First-principles data

When a neutral Se(Te) center (next to 3 Sb) in rhombohedral ScSbSe2Te (No. 160) (30-site supercell, all Δμ = 0 relative to the elemental phases) is calculated with MACE-MPA-0 (machine-learned potential) (remark: doubtful: it includes the strain energy of another functional's geometry), the energy of formation is -0.27 eV.